In2PAs (space group R3m, No. 160), -2.4% (0001) biaxial strain by PBE+D3(BJ) -> elastic strain energy 12.45 meV atom⁻¹, average in-plane stress (σ_xx + σ_yy)/2 (tensile > 0) -3.147 GPa
Si3Ge5 (space group P-43m, No. 215), -0.5% (001) biaxial strain by DFT-LDA -> elastic strain energy 0.512 meV atom⁻¹, average in-plane stress (σ_xx + σ_yy)/2 (tensile > 0) -0.798 GPa
MgZn6O7 (space group Cm), +1% biaxial strain in the (001) plane by rigid-ion Morse (force field) -> elastic strain energy 0.849 meV atom⁻¹, average in-plane stress (σ_xx + σ_yy)/2 (tensile > 0) 1.138 GPa
wurtzite GaSb (space group P63mc), -1% uniaxial strain along [0001] by MACE-MPA-0+D3(BJ) (machine-learned potential) -> elastic strain energy 0.941 meV atom⁻¹, uniaxial stress (tension positive) -1.068 GPa
ScZnInO4 (space group R3m), +1.5% shear strain between [0001] and [11-20] by DFT-LDA -> elastic strain energy 0.463 meV atom⁻¹, shear stress σ_s 0.806 GPa
cesium hexafluorotitanate (Cs2TiF6) (space group P-3m1, No. 164), uniaxially strained by +2.4% along [1-100] by PET-OMat-S+D3(BJ) (machine-learned potential) -> elastic strain energy 1.007 meV atom⁻¹, uniaxial stress (tension positive) 0.718 GPa
Rb3TaO8 (space group I-42m, No. 121), uniaxially strained by -1.2% along [100] by DFT-LDA -> elastic strain energy 0.665 meV atom⁻¹, uniaxial stress (tension positive) -0.966 GPa
Li8SiGeO8 (space group Amm2, No. 38), uniaxially strained by -0.8% along [010] by rigid-ion Morse (force field) -> elastic strain energy 0.227 meV atom⁻¹, uniaxial stress (tension positive) -0.949 GPa
Ba2TiSnO6 (space group P4/mmm), +2% uniaxial strain along [001] by DFT (PBE) -> elastic strain energy 3.317 meV atom⁻¹, uniaxial stress (tension positive) 3.836 GPa
spinel MnRh2O4, shear strain of +4.5% between the [001] and [110] directions by DFT (PBE) -> elastic strain energy 3.728 meV atom⁻¹, shear stress σ_s 2.305 GPa
cubic perovskite lanthanum aluminate, +1.6% (001) biaxial strain by DFT-LDA -> elastic strain energy 6.689 meV atom⁻¹, average in-plane stress (σ_xx + σ_yy)/2 (tensile > 0) 6.336 GPa
Hf2Zr2Ti3N7 (space group R3m, No. 160), under biaxial strain of +1.5% in the (0001) plane, other dimensions fixed by PET-OMAD-S (machine-learned potential) -> elastic strain energy 7.991 meV atom⁻¹, average in-plane stress (σ_xx + σ_yy)/2 (tensile > 0) 7.835 GPa